We ran HSE06 on a (111) slab of monoclinic Y₂MgMnO₆ [C2/m, #12] (terminated by O over O and O, from the bulk band edges) and found that its IP is 7.3 eV.
We ran r2SCAN on a (001) slab of triclinic RbSbBrF₃ [P1̄, #2] (terminated by Br over Sb, from the bulk band edges) and found that its IP is 6.8 eV.